Formula	Space group	System	Functional	Result
Cu5Cr	P4/mmm, tetragonal	lattice fixed to that of CrNi5	r2SCAN meta-GGA	mean density of states in a window of roughly ±0.2 eV centred on EF 0.488 states/eV per atom
Ti4SeS	P-6m2	on the lattice of Hf4SeS	DFT (PBEsol)	directionally averaged bare plasma frequency 1.721 eV; unscreened plasma energy in the basal plane 1.975 eV; bare c-axis plasma frequency ωp,c 1.041 eV; directionally averaged resistivity–mean free path product 29.06 10⁻¹⁶ Ω m²; resistivity–mean free path product in the basal plane 22.14 10⁻¹⁶ Ω m²; c-axis resistivity scaling figure of merit (ρ0λ) 77.45 10⁻¹⁶ Ω m²